Calculated properties

zinc-blende CdS (space group F-43m), interstitial Ar; DD-RSH-CAM; distance from the Ar atom to its nearest neighbour, Cd (charge 0): 2.72 Å